First-principles data

formula, symmetry, system, measured, theory, calculated energy gap [eV]
Nb1 P1 Ta2, -, "(010) slab, ≈14-Å-thick layer with the outermost Nb substituted by Zr, indices in the ordered crystal's lattice basis", -, GGA-PBEsol, 0.00
Au5 Ca1 Ga1, "I-4m2, tetragonal", -, -, LDA, 0.00
2H AlCu3 martensite, -, -, -, r²SCAN, 0.00
(110)-oriented rocksalt PbTe surface, "Fm-3m, cubic", slab thickness = 13.7 Å, bulk PbTe (Fm-3m): band gap 0.3 eV (approximate), r²SCAN, 1.10